crystal; symmetry; system; functional; remark; result; experimental value
CsK2As(100) surface; Fm-3m, #225; -; r2SCAN+rVV10; may be polar; surface energy σ 0.56 J/m²; -
tetragonal spinel iron chromite; -; -; r2SCAN+U+rVV10; -; "modulus of rigidity 69 GPa; elastic modulus 186 GPa"; FeCr2O4 (chromite, spinel, Fd-3m): shear modulus = 104.9 GPa (single crystal, 298 K)
Ni2Sb2Se5; P21/m; -; r2SCAN+rVV10; -; total magnetic moment per atom 0.00 Bohr magnetons per atom; -
In5Ge3; P-4m2, #115; -; PBEsol; -; "theoretical density 6.62 g cm⁻³; density of states at the Fermi level 0.33 per eV per atom"; -
In2WO6; P42/mnm; -; r²SCAN; -; mean atomic volume 12.3 Å³ per atom; -
ScMoO2; C2/c, #15; -; r2SCAN+U; -; compression modulus 141 GPa; -
TaNiB; Cmcm, #63; -; r²SCAN; -; enthalpy of formation -0.64 eV/atom; -
Rb6NiPd2Cr6Te12; Fmmm; -; r2SCAN+rVV10; -; "modulus of rigidity 10 GPa; elastic modulus 26 GPa"; -
CrHfTiO7; P2/c, #13; -; PET-MAD, harmonic, on a structure that the potential relaxed and DFT didn't; -; "lowest Γ-point optical phonon frequency from a machine-learned potential (negative if imaginary) 38 cm-1; highest Γ-point phonon frequency without LO-TO splitting (machine-learning potential) 952 cm-1; lowest vibrational wavenumber among modes that double the unit cell (machine-learned force field, negative when imaginary) -40 cm-1; frequency of the most unstable phonon mode with a machine-learned interatomic potential (negative, or 0 if all modes are stable) -40 cm-1; MLIP maximum phonon frequency 998 cm-1"; -
Fe3GaVO8; Cm, #8; -; r2SCAN+U; -; total magnetic moment per atom 0.46 Bohr magnetons per atom; -
MgMn7; Im-3m, #229; -; r²SCAN; -; calculated band gap 0.00 eV; -
Na2CoAlO4; P2/m, #10; -; r2SCANh; -; calculated band gap 3.43 eV; -
SbS2F6; P2_1/c, #14; -; r2SCAN+rVV10; -; calculated band gap 2.50 eV; -
Li3PO4; I-42m; (110) surface; r²SCAN; -; surface energy σ 1.07 J/m²; -
Pt2FeAl; I4/mmm; -; r²SCAN; -; enthalpy of formation -0.69 eV/atom; -
Nb2Cu2B; R-3m; -; r²SCAN; -; total magnetic moment per atom 0.00 Bohr magnetons per atom; -